Q: What does HSE06 on r²SCAN geometries give for GaP (F-43m) with Mg on 3.12% of the Ga sites (7.7×10²⁰ cm⁻³) (periodic array of neutral dopants, at the undoped r2SCAN lattice, no spin-orbit coupling) (remark: not checked against measurements)?
A: The E_VBM − E_F of the pure host at equal hole concentration with a homogeneous compensating background charge is 0.223 eV.

Task: estimate the harmonic transition-state theory on RPBE//rev-vdW-DF2 result for the reaction Rh(EtCp)(cod)* → Rh(cyclo[CCH2CH2CHCHCH2CH2CH])(EtCp)* + H* on Rh(100) (cod: 1,5-cyclooctadiene) (remark: an adsorbed state has a lower form, perhaps behind a barrier; the path may rise further; only an estimate, as no saddle converged; further bonds break past the saddle; the reactant is unbound in this method, so this means little).
Answer: log10(k_1/s⁻¹), forward step, T = 200 °C 11.7, log10(k_1/s⁻¹), forward step, T = 300 °C 11.8 and log10(k_1/s⁻¹), forward step, T = 400 °C 11.9

Q: What does r²SCAN on r²SCAN+rVV10 geometries give for a surface W atom (bonded to 10 W, and to Cl of the adsorbate; level with the adsorbate-free surface's top heavy atom; one of 4 alike) beside intact adsorbed Si2Cl6 on bare W(110) (coverage 0.88 per nm²) (remark: at best metastable, as a reacted form is lower)?
A: The ground-state Bader charge of W is 0.02 e and the Bader charge on W in the core-hole state, including the charge of the hole is -0.55 e.

Q: What does optB86b-vdW give for a parallel bilayer of CdI2-type ZnBr2 on SnSe2 sliding from AbC AbC to AbC BcA stacking (sites labeled bottom to top, uppercase for anions and lowercase for cations, strained to the same lattice parameter) (remark: not checked against measurements)?
A: The lattice constant is 3.791 Å, the change in the electrostatic potential rise from the vacuum below to the vacuum above is -14.9 mV and the switchable P_2D (half the absolute change in vertical dipole per area) is 0.066 pC/m.